Calculated properties

Ta3NbO10 (Pm), +1% uniaxial strain along [010], other dimensions held by GGA-PBE -> energy relative to the unstrained structure 2.612 meV/atom, applied uniaxial stress (σ > 0 for tension) 6.294 GPa
WS3 (P6/mmm) by PET-OMat-S (machine-learned potential) -> ΔHf -0.05 eV per atom
tetragonal InAg (P4/mmm, #123), -0.5% biaxial strain in the (100) plane by GGA-PBE (remark: without LO-TO splitting) -> top zone-centre optical mode 123 cm^-1
orthorhombic Al₂InPAs₂ (Imm2, #44) by r²SCAN -> cell volume per atom 23.7 A^3/atom